| Crystal | System | Method | Remark | Activation barrier [eV] |
|---|---|---|---|---|
| otherwise H-covered Si(001)-2×1 with unrebonded SB steps | reaction SiH2Cl* + H* → SiH2* + HCl(g) (elimination from an adsorbed fragment; the group's Cl leaves with the other site's H) at two neighbouring atoms of a step's edge (Si-SiH2Cl and Si-H), 4.73 nm² cell | rev-vdW-DF2//r²SCAN+rVV10 | not checked against measurements; a lower path may exist | 2.64 |